{"compound": "SrCaZr2O6", "space_group": "I-42m", "method": "DFT-r2SCAN", "SrZrO3–CaZrO3 mixing energy (I4/mcm endmembers as reference) [meV atom⁻¹]": -0.412}
{"compound": "ordered Sr0.25Ca0.75ZrO3", "space_group": "P-42m, No. 111", "method": "r2SCAN0", "remark": "doubtful: it includes the strain energy of another functional's geometry", "SrZrO3–CaZrO3 mixing energy (I4/mcm endmembers as reference) [meV atom⁻¹]": 2.275}